GaAsO4 (space group Pna2_1, no. 33) by r²SCAN → bulk modulus 6 GPa
ScPd2LiTe2 (space group P-4m2, no. 115) by r2SCAN+rVV10 → bulk modulus 82 GPa
AuKC (space group Cmcm, no. 63) by r²SCAN → bulk modulus 35 GPa
Zr2Sc6N7 (space group Fm-3m, no. 225) by r²SCAN → bulk modulus 205 GPa